First-principles data

Formula, Space group, System, Functional, Result, observed
As2SeS2, P21/c, -, HSE06 hybrid DFT, calculated bandgap energy 2.47 eV, "As2SeS2 (amorphous): optical gap 1.79 eV (298 K, photon energy where absorption coefficient is about 8 cm-1, optical transmission)"
Li4PdPt, P6/mmm, -, GGA-PBEsol, calculated bandgap energy 0.00 eV, -
SnBNSe, P21, -, HSE06 hybrid DFT, calculated minimum direct energy gap 1.97 eV, -
Ba2AuO3, C2/m, -, HSE06 hybrid DFT, calculated bandgap energy 2.49 eV, -
CuAlGe2As4, I-4, -, HSE06 hybrid DFT, atomic volume 22.2 Å^3/atom, -
RbB4N4, P-6m2, -, r2SCAN+rVV10, density 1.89 g/cm³; decomposition energy (negative if stable) 45 meV per atom; cohesive energy Ec 6.23 eV atom⁻¹; D(EF) 0.09 per eV per atom, -
TiMo7, P4/mmm, spin-orbit: if heavy, r2SCAN meta-GGA, "r2SCAN resistivity of a square wire of width 8 nm at 300 K, including any spin-orbit correction 16.6 uOhm cm", -
L12 Ni3Pt, Pm-3m, -, r2SCAN meta-GGA, magnetic moment per atom 0.72 μB per atom, "saturation moment per atom 0.38 μB (Cu3Au type (L1_2), ordered, annealed, ordered; extrapolated to 0 K)"
NiAs-type MgS, P63/mmc, wavelength: 193, "HSE06 with independent particles, at long wavelengths", "static refractive index (HSE06, independent-particle approximation) 2.22; long-wavelength birefringence in the independent-particle approximation with HSE06 bands 0.020", "MgS (B1, Fm-3m): refractive index 2.271 (at 589 nm)"
In2AlP3, P3m1, -, r2SCANh, total (electronic + ionic) dielectric constant 10.9, -
Re3CoOs, P21/m, -, r2SCANh, atomic volume 13.7 Å^3/atom, -
(211) ScHgPb surface, F-43m, -, r2SCAN meta-GGA, surface energy σ 0.26 J m-2, -